Formula; System; Functional; Remark; Result
hydroxylated α-Al2O3(0001), with 15.3 bridging OH per nm²; reaction O-H* + As(NMe2)3 → O-As(NMe2)2* + HNMe2 (first ligand exchange), 1.37 nm² cell; RPBE//r2SCAN+rVV10; "not checked against measurements; includes a rearrangement after desorption"; desorption energy of the gaseous product -1.51 eV
amorphous oxide of Ga and Zn in the atomic ratio 1:2; "O atom (bonded to 1 Ga and 2 Zn; 2.92 Å from the defect) at an O vacancy holding one H (charge +1; as H on metal; the missing O was bonded to 1 Ga and 2 Zn; nearest metals Ga at 1.8 Å, Zn at 1.9 Å, Zn at 2.6 Å, Zn at 3.4 Å and Ga at 3.4 Å)"; HSE06 on r2SCAN geometries; "such values missed their lab check; a learned potential made the glass"; quadrupole coupling C_Q of ¹⁷O 5.48 MHz